DFT results

crystal; symmetry; case; method; remark; formation energy relative to that of interstitial O next to a vacancy of Al, vacancy on the 1an Al site [eV]
Pt₂Al₃; P3̄m1; O at a vacancy of Pt near Pt on Al's site, replacing one 1a Al atom; PBEsol; not checked against measurements; -0.58